Within r²SCAN+rVV10//rev-vdW-DF2, the reaction CH3NC(CH3)NCH2* → CH3NC(CH3)NCH* + H* on Ru(10-15) (remark: the same calculation in rev-vdW-DF2 missed its lab check) is found to have an activation energy from the adsorbed reactant of 0.70 eV and a transition-state energy relative to the gas-phase reactant of -3.43 eV.
CHCH(C)O* → CHCHO* + C* on Rh(211) was studied in rev-vdW-DF2 (remark: this method missed its lab check), where its activation energy from the adsorbed reactant equals 0.43 eV.
Within optB88-vdW//rev-vdW-DF2, the dissociation of MoO(N(CH₃)₂)* into Mo(N(CH₃)₂)* and O* on the Mo(321) surface (remark: the same calculation in rev-vdW-DF2 missed its lab check) is found to have an activation energy from the adsorbed reactant of 0.57 eV.
CCHCHC(C)CHC* → CCHCHCCHC* + C* on Ir(111) was studied in r²SCAN+rVV10//rev-vdW-DF2 (remark: the same calculation in rev-vdW-DF2 missed its lab check; the saddle is mainly another motion than the bond's breaking), where its activation energy from the adsorbed reactant equals 1.42 eV.